Cd2FeHgTe4 (Pmm2), uniaxial strain ∥ [010]: +2.25%, transverse dimensions constant by PBEsol+DMFT -> largest persistent d-electron local moment in the paramagnet 3.875 μ_B, max. d-shell μ_inst 3.898 μ_B
CrNV2Zn (P4/mmm), in the unit cell of CrFe2ZnN by PBEsol+DMFT -> largest persistent d-electron local moment in the paramagnet 0.593 μ_B, max. d-shell μ_inst 2.060 μ_B, quasiparticle mass renormalisation 1.445
fct CoPt by PBEsol+DMFT -> largest persistent d-electron local moment in the paramagnet 1.214 μ_B, max. d-shell μ_inst 1.778 μ_B, quasiparticle mass renormalisation 2.711
C2Cr3N3Ta2 (P3m1) by PBEsol+DMFT -> largest persistent d-electron local moment in the paramagnet 0.333 μ_B, max. d-shell μ_inst 1.929 μ_B, quasiparticle mass renormalisation 1.283
Sr2CuO2Cl2 (strontium copper oxychloride) (I4/mmm), +1% [110] uniaxial strain by PBEsol+DMFT -> largest persistent d-electron local moment in the paramagnet 0.819 μ_B, max. d-shell μ_inst 0.925 μ_B
As2NiTa6 (P-62m) by PBEsol+DMFT -> largest persistent d-electron local moment in the paramagnet 0.053 μ_B, max. d-shell μ_inst 1.088 μ_B, quasiparticle mass renormalisation 1.024
Ni9ScY2 (R-3m), under an applied pressure of 4.5 GPa by PBEsol+DMFT -> largest persistent d-electron local moment in the paramagnet 0.123 μ_B, max. d-shell μ_inst 1.014 μ_B, quasiparticle mass renormalisation 1.511
NbZn2In (P4/mmm) by PBEsol+DMFT -> largest persistent d-electron local moment in the paramagnet 0.100 μ_B, max. d-shell μ_inst 1.743 μ_B, quasiparticle mass renormalisation 1.097
RhPd4Zn5 (P4/mmm), +1% uniaxial strain along [001] by PBEsol+DMFT -> largest persistent d-electron local moment in the paramagnet 0.014 μ_B, max. d-shell μ_inst 0.989 μ_B, quasiparticle mass renormalisation 1.017
β-dimolybdenum nitride, +2.4% [110] uniaxial strain by PBEsol+DMFT -> largest persistent d-electron local moment in the paramagnet 0.110 μ_B, max. d-shell μ_inst 1.738 μ_B, quasiparticle mass renormalisation 1.153
Al3NiRu4 (P4/mmm) by PBEsol+DMFT -> largest persistent d-electron local moment in the paramagnet 0.120 μ_B, max. d-shell μ_inst 1.448 μ_B, quasiparticle mass renormalisation 1.249
Fe2MnTi (P4/mmm) by PBEsol+DMFT -> largest persistent d-electron local moment in the paramagnet 2.578 μ_B, max. d-shell μ_inst 3.001 μ_B